Simulation summary

- RbKAgSb in P21/m: r²SCAN+rVV10 m*_DOS (electrons) 0.49 m0, effective density of states at the conduction band edge at 300 K 8.6e+18 cm^-3, energy separation to the next conduction band 0.35 eV, hole effective mass 3.0 m0, valence band DOS mass 4.1 m0, VB effective density of states at 300 K 2.1e+20 cm^-3
- Y2Mg2Co in C2/c: r2SCAN meta-GGA net magnetic moment μ 0.00 μB/atom
- hexagonal MoMnGaC in P63mc: r2SCAN meta-GGA volume-normalized absorption cross section of a small nanosphere in water (400–700 nm) 11 μm²/μm³, volume-normalized absorption cross section of a small nanosphere in water (700–1350 nm) 3.9 μm²/μm³
- monoclinic Rb2InP2S7 in C2/m: r²SCAN+rVV10 E_hull 0.0 meV per atom, E_coh 3.60 eV/atom, ρ 2.96 g/cc
- rhombohedral Au2SbTe in R-3m: r2SCAN meta-GGA atomic volume 23.6 Å³ per atom
- tetragonal Fr2MoOF5 in I4mm: r²SCAN+U average atomic basin volume of francium from Bader analysis 40.3 Å³, average atomic basin volume of molybdenum from Bader analysis 9.3 Å³, average atomic basin volume of oxygen from Bader analysis 17.9 Å³, average atomic basin volume of fluorine from Bader analysis 16.6 Å³
- monoclinic Y4Co4Ga in C2/m: r2SCAN meta-GGA atomic volume 19.6 Å³ per atom
- tripod kagome Gd3Mg2Sb3O14: r2SCAN meta-GGA atomic volume 12.3 Å³ per atom